formula	space group	case	functional	remark	result
Be4CdSe5 (100)	No. 119	7.4 Å slab	PBEsol	-	surface energy 0.50 J/m²
KNaTe	Pnma	(001) surface, 13.9 Å film	PBEsol	-	electron affinity 1.69 eV
15R-SiC	-	N on the C site (N_C) (site 2 of 5), 1 out of 20	SevenNet-0 (machine-learned potential)	-	substitution energy -1.50 eV
Si5C	No. 119	N on the C site (N_C), 1 out of 5	BLYP	doubtful: it includes the strain energy of another functional's geometry	substitution energy -0.11 eV